{"compound": "GaN", "system": "Ge_Ga–Mg_Ga complex, charge 0, C1 symmetry, local vibrational mode: the 3rd highest of 4, in a phonon gap", "method": "RPBE at r2SCAN's lattice", "remark": "its lab check passed, but had no case like this", "ω_harm [cm-1]": 362}
{"compound": "gaseous MoCp2Me2", "system": "name: bis(cyclopentadienyl)dimethylmolybdenum", "method": "ωB97M-V//ωB97X-D3(BJ)", "Mo 4d character of the excess-electron orbital in the relaxed anion [%]": 59, "C 2p character of the excess-electron orbital in the relaxed anion [%]": 32}
{"compound": "Al", "space_group": "Fm-3m", "system": "Ti-O pair (Ti on Al's site and interstitial O), 108-site supercell, 4.33 Å apart, sharing 1 host neighbour, O beside 4 Al", "method": "PBEsol on rescaled r2SCAN geometries", "remark": "not checked against measurements; the interaction reaches far, so further shells and periodic images may matter", "binding energy (positive for attraction) [eV]": 0.093}
{"compound": "the gas-phase protolysis SiH2I2 + CH3C(O)OH → SiH2IOC(CH3)(O) + HI", "method": "ωB97X-D3(BJ)", "bond length r(Si–I) (reactant 1, reacting bond) [Å]": 2.41, "Mayer's bond order for the reacting silicon-iodine bond in the first-listed reactant": 1.18, "Si partial charge in the first reactant (Hirshfeld scheme) [e]": 0.24, "internuclear distance of the reacting H–O bond in the second reactant [Å]": 0.97, "Mayer's bond order for the reacting hydrogen-oxygen bond in the second-listed reactant": 0.95}